Simulation summary

We ran PBE on Ti2SiGe [P21/m] and found that its density of states N(E) averaged over approximately E_F ± 0.4 eV is 0.450 states/eV per atom.

When a 2D sheet of CdCl2 is calculated with r²SCAN, the EA is 3.73 eV.

We ran r²SCAN on the Si_Al defect (site 3 of 4) in CuAl7 [C2/m] (14.3% Si doping, in-plane biaxial strain of -3.6%, (001) orientation (pseudocubic {111})) and found that its density of states N(E) averaged over approximately E_F ± 0.4 eV is 0.333 states/eV per atom.

We ran PBEsol on YScN2 [P4/mmm] and found that its volume is 12.8 Å^3/atom.